First-principles data

rutile GeO2 (P42/mnm), Cu on Ge's site, charge -1, spin 1, about D2h symmetry | PBEsol on HSE06 geometries | net spin magnetization summed over all Cu sites: 0.98 electrons | net spin magnetization summed over all Ge sites: 0.03 electrons | net spin magnetization summed over all O sites: 1.00 electrons
diamond cubic elemental silicon, substitutional Cu dopant, q = -2, S = 1/2, approximate Cs symmetry | r2SCAN on HSE06 geometries | net spin magnetization summed over all Cu sites: 0.21 electrons | net spin magnetization summed over all Si sites: 0.79 electrons
zinc-blende SiGe, Cu replacing Si, atomically ordered alloy, nearly Cs-symmetric defect with q = 0 and S = 1/2 | DD-PBE0 on HSE06 geometries (remark: not the lowest state that a search found; not HSE06's ground state; probably depends on the cell's size; a mean over unlike nuclei or directions; sensitive to the k-mesh) | net spin magnetization summed over all Cu sites: 0.15 electrons | net spin magnetization summed over all Ge sites: 0.53 electrons | net spin magnetization summed over all Si sites: 0.33 electrons
monoclinic hafnium dioxide (P2_1/c), Cu replacing Hf, spin-1/2 center with charge 0 and roughly C1 symmetry | PBEsol on HSE06 geometries (remark: a lower, rearranged state exists) | net spin magnetization summed over all Cu sites: 0.00 electrons | net spin magnetization summed over all Hf sites: -0.02 electrons | net spin magnetization summed over all O sites: 1.02 electrons
monoclinic zirconium oxide (P2_1/c), Cu replacing Zr, charge state +1, total spin 1, approximate point group C1 | PBEsol on HSE06 geometries (remark: a lower, rearranged state exists) | net spin magnetization summed over all Cu sites: 0.05 electrons | net spin magnetization summed over all O sites: 2.01 electrons | net spin magnetization summed over all Zr sites: -0.06 electrons
hafnium zirconate (Pc), Cu replacing Hf, polar orthorhombic phase, Hf and Zr in alternate (001) planes, charge -1, spin 1, about C1 symmetry | DD-PBE0 on HSE06 geometries | net spin magnetization summed over all Cu sites: 1.00 electrons | net spin magnetization summed over all Hf sites: 0.00 electrons | net spin magnetization summed over all O sites: 1.00 electrons | net spin magnetization summed over all Zr sites: 0.00 electrons
tetragonal SrTiO3 (I4/mcm), Cu on Ti's site, charge -1, spin 1, about C1 symmetry | r2SCAN on HSE06 geometries (remark: some of the distortion may be the host's own) | net spin magnetization summed over all Cu sites: 1.02 electrons | net spin magnetization summed over all O sites: 0.91 electrons | net spin magnetization summed over all Sr sites: -0.02 electrons | net spin magnetization summed over all Ti sites: 0.09 electrons
quartz (silicon(IV) oxide) (P3_221), Cu at an interstitial site, spin-1/2 center with charge 0 and roughly C2 symmetry | DD-PBE0 on HSE06 geometries (remark: this charge is never the stable one) | net spin magnetization summed over all Cu sites: 0.35 electrons | net spin magnetization summed over all O sites: 0.43 electrons | net spin magnetization summed over all Si sites: 0.21 electrons
bixbyite indium sesquioxide (Ia-3), Cu replacing In, charge state +1, total spin 3/2, In site with CN = 6 (avg. In–O 2.18 Å), point group ≈ C1 | PBEsol on HSE06 geometries (remark: the ground state is unsure; not a gapped ground state in this method) | net spin magnetization summed over all Cu sites: 0.89 electrons | net spin magnetization summed over all In sites: 0.00 electrons | net spin magnetization summed over all O sites: 2.11 electrons
β-gallia, Cu replacing Ga, charge state -1, total spin 1/2, Ga site with CN = 6 (avg. Ga–O 2.00 Å), point group ≈ C1 | r2SCAN on HSE06 geometries | net spin magnetization summed over all Cu sites: 0.73 electrons | net spin magnetization summed over all Ga sites: 0.01 electrons | net spin magnetization summed over all O sites: 0.27 electrons
wurtzite gallium mononitride, Cu replacing Ga, q = -1, S = 1/2, approximate Cs symmetry | r2SCAN on HSE06 geometries | net spin magnetization summed over all Cu sites: 0.61 electrons | net spin magnetization summed over all Ga sites: 0.01 electrons | net spin magnetization summed over all N sites: 0.38 electrons
Si2N2O (Cmc21), Cu on Si's site, charge 0, spin 3/2, about C1 symmetry | PBEsol on HSE06 geometries | net spin magnetization summed over all Cu sites: 0.89 electrons | net spin magnetization summed over all N sites: 1.68 electrons | net spin magnetization summed over all O sites: 0.34 electrons | net spin magnetization summed over all Si sites: 0.09 electrons
anatase (titanium(IV) oxide), Cu replacing Ti, charge state 0, total spin 3/2, approximate point group C2v | HSE06 (remark: a lower, rearranged state exists) | net spin magnetization summed over all Cu sites: 1.09 electrons | net spin magnetization summed over all O sites: 1.92 electrons | net spin magnetization summed over all Ti sites: -0.02 electrons